Simulation summary

With PBEsol, we obtain for neutral gallium on the platinum site in tetragonal SrPtGa6 in P4/mmm (32-atom host supercell) (remark: doubtful) a density of states within about 0.4 eV of the Fermi energy of 0.262 states/eV per atom.
Calculations on cubic La6C2BiSb in Fm-3m with r²SCAN yield a density of 6.990 g/cm^3, an average nearest-neighbor distance of 2.819 Å, a cell length a of 10.41 Å, a mean nearest-neighbour (NN) distance of antimony for a coordination number of 12 of 3.682 Å and a mean nearest-neighbour (NN) distance of bismuth for a coordination number of 12 of 3.682 Å.